Calculations on Bi2 K1 Li1 Na4 [#166] with r2SCAN+rVV10 yield an energy of formation of -0.5 eV/atom.

With r2SCAN meta-GGA, we obtain for Ge1 O4 Po1 [#141] an energy of formation of -1.4 eV/atom.

With r2SCAN meta-GGA, we obtain for Li6 Pd1 Rb2 [#225] an energy of formation of 0.1 eV/atom.

Calculations on Br1 F1 Sn1 [#62] with r2SCAN+rVV10 yield an energy of formation of -1.6 eV/atom.

Calculations on MoReTe2 [Pm] with r2SCAN+rVV10 yield an energy of formation of -0.2 eV/atom.

With r2SCAN meta-GGA, we obtain for RbMoO3F [P1] an energy of formation of -2.4 eV/atom.

Calculations on Ni1 Rb2 S2 [#71] with r2SCAN+rVV10 yield an energy of formation of -1.0 eV/atom.

Calculations on Bi2 Li3 Y1 [#164] with r2SCAN meta-GGA yield an energy of formation of -0.8 eV/atom.

With r2SCAN meta-GGA, we obtain for I2 O6 Sr1 [#4] an energy of formation of -1.1 eV/atom. In the lab, I2 O6 Sr1 (P-1) shows a formation enthalpy of -1019.2 kJ/mol (298 K).

With r2SCAN meta-GGA, we obtain for Co3 Ge2 Sn1 [#191] an energy of formation of -0.1 eV/atom.

With rev-vdW-DF2, we obtain for H1 O1 Ti1 [#59] an energy of formation of -1.7 eV/atom.

With r2SCAN meta-GGA, we obtain for Al1 O4 Ti1 Tl1 [#44] an energy of formation of -2.7 eV/atom.

Calculations on vacancy-ordered double perovskite Cs2TeBr6 with r2SCAN+rVV10 yield an energy of formation of -1.3 eV/atom.

With r2SCAN+rVV10, we obtain for Al2 As1 Ga1 Se3 [#8] an energy of formation of -0.8 eV/atom.

Calculations on La3MoO6(BO3) [P63] with r2SCAN+rVV10 yield an energy of formation of -3.3 eV/atom.

With optB86b-vdW, we obtain for Bi1 Br1 Sn1 [#156] an energy of formation of -0.2 eV/atom.

Calculations on K1 Li2 Sb1 [#225] with HSE06 hybrid DFT yield an energy of formation of -0.6 eV/atom.

Calculations on Sr3InAs3 [Pnma] with r2SCAN meta-GGA yield an energy of formation of -1.2 eV/atom.

Calculations on NaMo6S8 [R-3] (no spin) with r2SCAN meta-GGA yield an energy of formation of -0.9 eV/atom.

Calculations on Ca2 Cu2 I1 [#187] with r2SCAN+rVV10 yield an energy of formation of -0.6 eV/atom.

With r2SCAN meta-GGA, we obtain for Li2 Pt1 Si1 [#194] an energy of formation of -0.6 eV/atom.

Calculations on Li3Sc(BO3)2 [P312] with r2SCAN meta-GGA yield an energy of formation of -2.8 eV/atom.

Calculations on SnMoO4 [P213] with r2SCAN meta-GGA yield an energy of formation of -1.9 eV/atom.

With r2SCAN+rVV10, we obtain for O4 Re1 Tl1 [#62] an energy of formation of -1.7 eV/atom.

With r2SCAN meta-GGA, we obtain for Hf2CSe MAX phase an energy of formation of -1.3 eV/atom.

With r2SCAN+rVV10, we obtain for Al1 Be1 F5 [#150] an energy of formation of -3.7 eV/atom.

With r2SCAN+rVV10, we obtain for Pb1 Se2 Tl2 [#166] an energy of formation of -0.5 eV/atom.

With rev-vdW-DF2, we obtain for I1 Mo1 Se1 Te3 [#2] an energy of formation of -0.2 eV/atom.

With r2SCAN+rVV10, we obtain for Ba2 I2 Te1 [#166] an energy of formation of -2.0 eV/atom.

With r2SCAN+rVV10, we obtain for K3AgTe2 [Ibam] an energy of formation of -0.9 eV/atom.

With r2SCAN meta-GGA, we obtain for calciotantite (CaTa4O11) an energy of formation of -3.2 eV/atom.

With r2SCAN meta-GGA, we obtain for Li3 O4 V1 [#215] an energy of formation of -2.5 eV/atom.